Cu3O12Ru4 (Im-3) was studied in DFT-PBEsol, where its N(E) within ~0.4 eV of E_F equals 0.714 states/eV per atom, its modulus of rigidity (Hill average) equals 101.3 GPa, its E_Hill equals 268.3 GPa, its elastic tensor component C11 equals 437.5 GPa, its elastic tensor component C12 equals 161.5 GPa and its elastic tensor component C44 equals 82.27 GPa.
ordered GaTe0.125Se0.625S0.25 (Pm) was studied in r2SCAN+D3(BJ), where its cell parameter a equals 6.485 angstrom, its b lattice parameter equals 3.755 angstrom and its lattice constant c equals 16.21 angstrom.